Computed values

Pd2Mg2LiNaH6 (P-3m1, no. 164) / PET-OMat-S (machine-learned potential) / volume: 12.1 Å^3/atom
LaGaAl2O6 (R3) / DFT-PBE / volume: 10.7 Å^3/atom
Sn2Au3Pd3 (Pmm2, no. 25), 8 GPa / DFT-PBEsol / volume: 16.2 Å^3/atom
VAlO4 (Cmmm, no. 65) / DFT-PBE / volume: 9.5 Å^3/atom